Calculated properties

| formula | space group | functional | result |
|---|---|---|---|
| La6N4Te | Cmcm | r²SCAN | average Bader charge of La 1.46 e; average Bader charge of N -1.83 e; average Bader charge of Te -1.41 e |
| KRh(SeO₄)₂ | R-3, no. 148 | r²SCAN | average Bader charge of K 0.91 e; average Bader charge of Rh 1.55 e; average Bader charge of Se 2.90 e; average Bader charge of O -1.03 e |
| Sr₂CdZnO₂Se₂ | P3m1, no. 156 | r²SCAN | average Bader charge of Sr 1.58 e; average Bader charge of Cd 0.86 e; average Bader charge of Zn 0.93 e; average Bader charge of O -1.41 e; average Bader charge of Se -1.06 e |
| Ag₂ScInS₄ | I-4, no. 82 | r²SCAN | average Bader charge of Ag 0.44 e; average Bader charge of Sc 1.84 e; average Bader charge of In 1.36 e; average Bader charge of S -1.02 e |